DFT results

Compound, Space group, System, Theory, Volume per atom [A^3/atom]
KRuBi₂O₆, R3, -, SevenNet-l3i5 (machine-learned potential), 16
Bi6O8Te, R-3, -, r²SCAN, 21
Mg₂AgAlS₄, Aem2, -, HSE06, 22
Mo₄AuGeC₂, P6̄m2, -1.6% uniaxial strain along [11-20], r²SCAN, 14
BaBiSe₂F, P4/nmm, +1% uniaxial strain along [110], r²SCAN, 27
RuIr₈, I4/mmm, -, MACE-MPA-0 (machine-learned potential), 14
Ta₅WFe₄, P4/mmm, at 3 GPa, r²SCAN, 15
Zr₃Se, Cmcm, -, GGA-PBEsol, 20
AuCu₄In, Cmmm, -, r²SCAN, 14
DyCuPb, P4222, -, GGA-PBEsol, 25
K5AgO2Se, P4/mmm, +1% uniaxial strain along [001], GGA-PBEsol, 28
In₃As₂Sb, P3̄m1, -2.4% uniaxial strain along [0001], r²SCAN, 25